First-principles data

| Compound | Method | Remark | Bond strength (BDE, 0 K) [eV] |
|---|---|---|---|
| gas-phase dissociation ZrMeF → ZrF + CH3 | PBE0-D3(BJ)//ωB97X-D3(BJ) | not checked against measurements; a ground state's spin is unsure | 3.17 |
| cleavage of the SiF2I–H bond in gas-phase SiHF2I | CCSD(T)//ωB97X-D3(BJ) | not checked against measurements | 3.99 |